Ca2NiCoN2 [P42/mnm], (001) surface
functional: DFT (PBEsol)
E_vac − EF: 1.9 eV

rhombohedral CeY2Fe9 intermetallic [R-3m], (01-12) facet
functional: DFT (r2SCAN)
E_vac − EF: 3.4 eV